Relaxed structures from a DFT study of Cu on Ti's site in SrTiO3 (I4/mcm)

They can include metastable forms and reference structures, such as a clean host or a free molecule. Learned potentials proposed many of the starting structures, and made any amorphous part.

A periodic cell (CuO78Sr26Ti25, charge +1), relaxed in HSE06:
130
Lattice="11.0356 -5.5178 0 8.2767 8.2767 3.913 -2.7588 2.759 11.7386" pbc="T T T"
Ti 0.104 0.043 0.062
O 8.199 -2.759 1.897
Sr 10.884 -2.701 1.902
Sr 2.859 -0.144 1.92
O 5.614 0.027 1.921
O 11.096 0.081 1.913
Sr 5.609 2.758 1.939
Sr 8.294 -0.005 1.993
O 1.957 1.97 2.651
O 4.15 4.162 3.633
O 9.645 -4.128 3.833
O 9.687 -1.364 3.79
O 4.169 -1.34 3.833
O 9.684 4.186 3.804
O 15.197 4.183 3.778
O 6.924 -1.344 3.916
O 12.498 -1.296 3.923
Ti 11.087 -0.039 3.949
O 6.952 1.407 3.922
O 9.68 1.431 3.858
O 12.431 1.444 3.937
O 15.192 1.415 3.87
O 1.426 1.465 3.907
O 4.221 1.461 3.877
Ti 8.321 2.719 3.949
O 6.914 4.179 3.858
O 12.442 4.185 3.853
Ti 11.072 5.47 3.942
Ti 5.633 5.559 3.947
O 9.678 6.942 3.867
Ti 8.295 -2.781 3.967
Ti 5.54 -0.016 3.962
Ti 13.824 2.729 3.958
O 6.917 6.93 3.968
Ti 2.952 2.871 4.072
O 8.362 -2.708 5.823
O 5.492 0.015 5.838
O 10.966 -0.016 5.779
O 8.334 2.848 5.818
O 13.889 2.86 5.812
O 5.456 5.449 5.808
O 11.031 5.491 5.815
O 8.338 8.337 5.83
Sr 11.036 -2.745 5.894
Sr 2.796 -0.031 5.904
Sr 8.309 -0.008 5.881
Sr 13.832 0.05 5.915
Sr 5.626 2.736 5.934
O 2.93 2.846 5.873
Sr 11.062 2.75 5.881
Sr 16.559 2.756 5.887
Sr 8.325 5.481 5.885
Sr 13.822 5.498 5.914
O 12.455 1.408 7.622
O 1.425 1.409 7.725
O 6.936 1.397 7.732
O 9.675 1.418 7.737
O 1.399 4.147 7.695
O 6.923 6.906 7.718
O 6.905 -1.381 7.77
O 9.655 -1.371 7.829
Ti 11.102 0.01 7.833
O 15.209 1.424 7.783
O 6.909 4.155 7.813
O 9.673 4.173 7.849
O 12.432 4.163 7.794
O 9.674 6.925 7.772
Ti 8.225 8.168 7.822
Ti 8.338 -2.717 7.872
Ti 5.548 -0.005 7.875
O 4.166 1.42 7.865
Ti 2.756 2.744 7.905
Ti 8.329 2.721 7.871
Ti 13.818 2.734 7.884
O 4.152 4.181 7.904
O 15.169 4.17 7.892
Ti 5.499 5.451 7.89
Ti 11.059 5.477 7.882
O 11.143 0.092 9.597
O 8.236 -2.782 9.736
O 5.614 0.052 9.739
O 13.699 2.652 9.75
O 5.596 5.593 9.743
O 11.103 5.587 9.736
O 8.321 8.347 9.679
Sr 2.77 -0.008 9.801
Sr 8.353 0.015 9.836
Sr 5.557 2.744 9.82
O 8.315 2.693 9.752
O 2.659 2.825 9.765
Sr 8.304 5.488 9.815
Sr 13.815 5.53 9.807
Sr 5.535 8.277 9.81
Sr 11.06 2.702 9.874
Sr 0.031 2.815 9.855
Sr 2.718 5.516 9.895
O 9.696 -1.33 11.633
O 4.134 1.432 11.646
O 9.696 4.144 11.637
O 15.173 4.121 11.594
O 4.165 4.172 11.647
O 6.912 -1.338 11.72
O 1.402 1.421 11.744
O 12.43 4.138 11.693
O 6.949 4.154 11.685
O 4.141 6.9 11.698
O 6.932 6.94 11.708
O 9.675 6.918 11.674
O 6.915 9.677 11.697
Ti 5.52 -0.036 11.757
Cu 11.041 0.006 11.787
O 9.711 1.327 11.837
O 6.912 1.421 11.757
Ti 2.79 2.733 11.794
Ti 8.291 2.758 11.792
Ti 13.857 2.812 11.799
Ti 5.528 5.519 11.766
Ti 11.048 5.521 11.776
O 12.438 6.926 11.751
Ti 8.291 8.282 11.775
O 1.321 4.217 11.881
O 12.34 1.312 11.976
O 13.908 2.88 13.644
O 5.527 5.52 13.629
O 11.014 5.504 13.634
O 8.345 8.345 13.629
Sr 11.062 2.833 13.675
Sr 8.294 5.511 13.717
Sr 13.839 5.545 13.724
Sr 5.575 8.297 13.722

A periodic cell (CuO78Sr26Ti25, charge -1, net moment 2 μB), relaxed in HSE06:
130
Lattice="11.0356 -5.5178 0 8.2767 8.2767 3.913 -2.7588 2.759 11.7386" pbc="T T T"
O 8.192 -2.769 1.927
Sr 10.861 -2.697 1.897
Sr 2.823 -0.153 1.915
O 11.099 0.095 1.943
O 5.661 -0.008 1.955
Sr 8.312 0.006 1.958
Sr 5.644 2.754 1.953
O 1.953 1.969 2.648
O 4.143 4.145 3.558
O 9.685 -4.128 3.822
O 9.692 -1.361 3.79
O 4.147 -1.343 3.846
O 9.677 4.161 3.817
O 15.195 4.161 3.793
Ti 8.262 -2.763 3.941
O 12.504 -1.314 3.947
Ti 5.548 0.027 3.914
Ti 11.061 -0.014 3.931
O 1.459 1.434 3.91
O 9.689 1.418 3.879
O 15.194 1.39 3.87
O 4.231 1.454 3.86
Ti 8.327 2.753 3.912
Ti 13.804 2.77 3.929
O 6.897 4.138 3.89
O 12.437 4.154 3.888
Ti 11.052 5.513 3.905
Ti 5.61 5.585 3.937
O 9.686 6.899 3.858
O 6.922 -1.379 3.964
O 6.958 1.372 3.968
O 12.442 1.423 3.97
O 6.91 6.882 4.031
Ti 2.933 2.901 4.064
O 8.418 -2.697 5.831
O 10.965 -0.02 5.799
O 13.91 2.859 5.827
O 5.406 5.403 5.818
O 8.381 8.302 5.847
Sr 11.007 -2.735 5.89
Sr 2.804 -0.034 5.885
O 5.464 0.009 5.877
Sr 8.307 -0.003 5.871
Sr 13.796 0.082 5.905
Sr 5.642 2.744 5.914
O 8.349 2.838 5.861
Sr 11.054 2.765 5.861
Sr 16.535 2.796 5.857
O 2.982 2.86 5.867
Sr 8.319 5.503 5.856
O 11.001 5.476 5.851
Sr 13.813 5.524 5.878
O 12.447 1.434 7.627
O 1.427 1.419 7.696
O 1.431 4.16 7.694
O 6.903 6.912 7.691
Ti 8.259 -2.783 7.844
O 6.936 -1.356 7.766
Ti 5.551 0.021 7.818
Ti 11.048 -0.018 7.845
O 6.919 1.406 7.756
O 9.67 1.4 7.785
O 15.196 1.395 7.798
Ti 8.336 2.76 7.825
O 6.926 4.171 7.809
O 12.46 4.173 7.798
Ti 11.061 5.525 7.831
O 9.665 6.895 7.812
Ti 8.188 8.191 7.799
O 9.694 -1.366 7.881
O 4.162 1.406 7.89
Ti 13.782 2.744 7.861
Ti 2.75 2.753 7.901
O 9.693 4.14 7.905
O 15.211 4.15 7.916
Ti 5.484 5.465 7.866
O 4.17 4.157 7.958
O 11.209 0.103 9.623
O 8.203 -2.817 9.747
O 5.609 5.61 9.744
O 8.297 8.33 9.685
Sr 2.77 0 9.79
O 5.645 0.028 9.769
Sr 8.313 0.009 9.79
Sr 5.573 2.745 9.809
O 8.275 2.705 9.784
Sr 11.053 2.736 9.809
O 13.706 2.674 9.752
Sr -0.016 2.79 9.809
O 2.634 2.788 9.768
Sr 2.75 5.523 9.838
Sr 8.317 5.487 9.798
Sr 13.803 5.521 9.792
O 11.123 5.576 9.773
Sr 5.499 8.274 9.809
O 9.654 -1.389 11.607
O 4.163 1.391 11.638
O 4.169 4.163 11.642
O 15.214 4.174 11.566
Ti 5.479 0.036 11.712
Cu 11.059 0.009 11.74
O 6.921 4.179 11.707
O 9.681 4.163 11.654
O 12.442 4.164 11.728
Ti 5.564 5.492 11.742
Ti 11.074 5.531 11.732
O 4.166 6.93 11.701
O 6.944 6.94 11.742
O 9.69 6.936 11.67
Ti 8.294 8.28 11.748
O 6.939 9.682 11.725
Ti 8.35 -2.666 11.772
O 6.913 -1.385 11.758
O 1.415 1.379 11.795
O 6.903 1.41 11.796
O 9.668 1.398 11.824
Ti 8.357 2.719 11.752
Ti 13.779 2.709 11.809
Ti 2.723 2.81 11.782
O 12.442 6.92 11.799
O 1.41 4.137 11.895
O 12.455 1.411 11.963
O 8.377 8.337 13.64
Sr 11.037 2.873 13.687
O 13.973 2.914 13.662
O 5.501 5.506 13.656
Sr 8.305 5.509 13.689
O 10.991 5.5 13.665
Sr 13.816 5.554 13.7
Sr 5.557 8.288 13.698

A periodic cell (CuO78Sr26Ti25, net moment 1 μB), relaxed in HSE06:
130
Lattice="11.0356 -5.5178 0 8.2767 8.2767 3.913 -2.7588 2.759 11.7386" pbc="T T T"
Sr 11.004 -2.754 1.928
O 8.248 -2.669 1.904
O 5.551 -0.087 1.892
O 11.088 -0.067 1.897
Sr 2.736 0.009 1.933
O 2.706 2.783 1.922
Sr 8.241 -0.01 1.955
Sr 5.483 2.767 1.96
O 9.626 -4.183 3.773
O 4.11 1.325 3.787
O 9.642 1.336 3.78
O 15.15 1.332 3.803
O 6.887 1.427 3.774
O 12.399 1.42 3.827
O 9.648 6.845 3.799
O 6.851 6.918 3.843
Ti 8.227 -2.756 3.933
O 4.215 -1.42 3.91
O 9.725 -1.419 3.881
O 12.476 -1.353 3.936
O 6.968 -1.334 3.941
Ti 5.468 0.002 3.931
Ti 10.98 0.004 3.932
Ti 8.227 2.762 3.931
Ti 13.738 2.768 3.935
O 4.187 4.087 3.883
O 9.721 4.102 3.924
O 15.219 4.116 3.889
O 6.956 4.164 3.922
O 12.471 4.171 3.925
Ti 5.519 5.582 3.935
O 1.323 1.383 3.967
Ti 2.76 2.81 3.952
Ti 10.971 5.528 3.96
O 8.341 -2.825 5.817
O 5.527 0.101 5.802
O 11.023 0.065 5.806
O 2.836 2.707 5.817
O 8.308 2.671 5.799
O 13.848 2.698 5.809
Sr 16.528 2.775 5.83
Sr 8.246 5.526 5.847
O 5.519 5.58 5.823
O 11.058 5.599 5.818
O 8.332 8.217 5.834
Sr 10.998 -2.705 5.867
Sr 2.771 0.005 5.861
Sr 8.238 0.002 5.881
Sr 13.774 0.021 5.874
Sr 5.499 2.782 5.877
Sr 10.996 2.76 5.881
Sr 13.769 5.512 5.878
O 6.89 -1.411 7.695
O 1.431 1.33 7.743
O 1.365 4.095 7.699
O 6.894 4.102 7.704
O 12.405 4.089 7.707
O 4.122 4.176 7.746
O 9.648 4.178 7.718
Ti 8.235 8.298 7.664
O 9.644 -1.327 7.755
Ti 5.473 0.005 7.85
O 6.966 1.349 7.816
O 12.49 1.336 7.788
O 4.199 1.413 7.841
O 9.731 1.424 7.836
O 15.25 1.417 7.837
Ti 2.722 2.786 7.839
Ti 13.733 2.766 7.845
O 15.157 4.186 7.755
O 9.726 6.925 7.834
Ti 8.226 -2.755 7.852
Ti 10.983 0.01 7.854
Ti 8.225 2.764 7.851
Ti 5.473 5.532 7.857
Ti 10.978 5.526 7.853
O 6.975 6.867 7.867
O 8.243 -2.685 9.721
O 5.556 -0.063 9.719
O 11.095 -0.052 9.725
O 2.74 2.824 9.712
O 8.287 2.839 9.721
O 13.781 2.812 9.724
O 5.547 5.423 9.721
O 11.077 5.441 9.724
O 8.265 8.338 9.732
Sr 2.755 0.001 9.803
Sr 8.242 -0.019 9.813
Sr 5.485 2.75 9.793
Sr -0.052 2.787 9.814
Sr 11.002 2.757 9.802
Sr 2.718 5.522 9.799
Sr 8.258 5.498 9.782
Sr 13.759 5.518 9.794
Sr 5.448 8.298 9.77
O 6.924 6.979 11.523
O 9.648 1.348 11.624
O 1.368 1.418 11.638
O 4.125 1.361 11.607
O 4.14 6.868 11.612
O 9.662 6.864 11.633
O 12.418 6.937 11.637
Cu 8.271 -2.75 11.692
O 9.718 -1.4 11.699
O 6.884 1.439 11.654
O 12.402 1.412 11.69
O 4.208 4.122 11.735
O 9.73 4.107 11.723
O 15.239 4.106 11.705
O 6.978 4.194 11.749
Ti 5.463 5.52 11.745
O 6.924 -1.311 11.77
Ti 5.507 -0.031 11.764
Ti 10.978 -0.017 11.767
Ti 2.721 2.729 11.762
Ti 8.235 2.765 11.764
Ti 13.74 2.764 11.768
O 1.44 4.175 11.756
O 12.487 4.171 11.752
Ti 10.983 5.531 11.766
Ti 8.248 8.308 11.823
O 6.973 9.71 11.783
O 13.844 2.691 13.639
O 5.572 5.648 13.612
O 11.046 5.589 13.639
O 8.311 8.187 13.645
Sr 11.01 2.766 13.705
Sr 8.247 5.506 13.714
Sr 13.789 5.528 13.72
Sr 5.469 8.318 13.721

A periodic cell (CuO78Sr26Ti25, charge -1, net moment 2 μB), relaxed in HSE06:
130
Lattice="11.0356 -5.5178 0 8.2767 8.2767 3.913 -2.7588 2.759 11.7386" pbc="T T T"
O 8.347 -2.785 1.908
Sr 11.037 -2.794 1.925
O 5.416 -0.052 1.9
Sr 2.713 0.017 1.933
O 10.935 -0.046 1.896
O 2.848 2.727 1.908
Sr 8.276 0.009 1.96
Sr 5.507 2.776 1.956
O 6.948 -1.37 3.809
O 12.468 -1.372 3.797
O 1.319 1.395 3.82
O 6.829 1.384 3.786
O 12.349 1.382 3.787
O 6.946 4.141 3.795
O 12.457 4.137 3.798
O 6.825 6.899 3.82
O 9.587 -4.241 3.936
Ti 8.275 -2.72 3.936
O 4.191 -1.493 3.933
O 9.704 -1.487 3.924
Ti 5.51 0.039 3.935
Ti 11.033 0.033 3.933
O 4.075 1.272 3.921
O 9.595 1.271 3.924
O 15.112 1.276 3.926
Ti 2.755 2.8 3.936
Ti 8.271 2.796 3.939
Ti 13.791 2.796 3.937
O 4.188 4.037 3.929
O 9.696 4.035 3.93
O 15.203 4.044 3.929
Ti 5.525 5.562 3.939
Ti 11.025 5.564 3.926
O 9.618 6.798 3.93
O 8.182 -2.8 5.816
O 5.599 -0.032 5.809
O 11.122 -0.046 5.805
O 2.67 2.721 5.815
O 8.172 2.705 5.807
O 13.693 2.711 5.808
Sr 16.594 2.783 5.849
O 5.599 5.466 5.818
O 11.124 5.476 5.815
Sr 11.028 -2.747 5.872
Sr 2.744 0.024 5.869
Sr 8.272 0.018 5.882
Sr 13.795 0.023 5.878
Sr 5.51 2.784 5.88
Sr 11.032 2.786 5.876
Sr 13.8 5.539 5.869
Sr 8.275 5.576 5.857
O 8.191 8.243 5.866
O 9.59 -1.366 7.71
O 4.191 1.39 7.713
O 9.715 1.391 7.702
O 15.233 1.39 7.704
O 4.067 4.149 7.715
O 9.584 4.148 7.698
O 15.105 4.147 7.708
O 9.717 6.903 7.734
O 6.83 -1.482 7.83
Ti 11.029 0.036 7.848
O 1.43 1.273 7.838
O 6.947 1.269 7.842
O 12.471 1.266 7.829
Ti 13.796 2.795 7.847
O 1.312 4.027 7.836
O 6.831 4.025 7.842
O 12.352 4.022 7.836
Ti 11.038 5.554 7.846
O 6.946 6.783 7.85
Ti 8.273 8.318 7.796
Ti 8.264 -2.727 7.859
Ti 5.516 0.041 7.85
Ti 2.752 2.801 7.854
Ti 8.275 2.8 7.854
Ti 5.514 5.557 7.853
O 8.349 -2.785 9.719
O 5.414 -0.044 9.721
O 10.951 -0.029 9.718
O 2.842 2.722 9.725
O 8.367 2.719 9.721
O 13.881 2.713 9.72
O 5.415 5.474 9.727
O 10.944 5.458 9.725
O 8.353 8.238 9.734
Sr 2.758 0.022 9.797
Sr 8.278 -0.019 9.822
Sr -0.031 2.777 9.813
Sr 5.517 2.775 9.801
Sr 11.035 2.766 9.803
Sr 2.746 5.535 9.804
Sr 8.28 5.55 9.788
Sr 13.792 5.535 9.795
Sr 5.522 8.299 9.79
O 6.916 -1.339 11.644
O 1.325 1.38 11.618
O 6.833 1.398 11.617
O 12.365 1.39 11.629
O 1.433 4.147 11.627
O 12.468 4.144 11.625
O 6.949 4.15 11.619
O 6.835 6.904 11.624
O 12.35 6.906 11.612
O 6.949 9.668 11.635
O 4.08 1.288 11.746
O 9.608 1.301 11.749
O 15.223 4.036 11.747
O 9.601 6.794 11.748
Ti 8.278 8.318 11.739
O 9.723 -1.437 11.756
Ti 5.555 0.003 11.761
Ti 11.007 -0.012 11.766
Ti 2.774 2.775 11.767
Ti 8.282 2.791 11.766
Ti 13.778 2.777 11.766
O 4.184 4.039 11.758
O 9.7 4.044 11.757
Ti 5.522 5.555 11.766
Ti 11.04 5.556 11.763
O 4.085 6.797 11.754
O 13.706 2.722 13.642
O 5.607 5.474 13.638
O 11.127 5.479 13.636
O 8.182 8.227 13.638
Sr 11.034 2.768 13.696
Sr 8.275 5.546 13.699
Sr 13.821 5.537 13.723
Sr 5.515 8.319 13.712
Cu 16.548 5.51 15.636
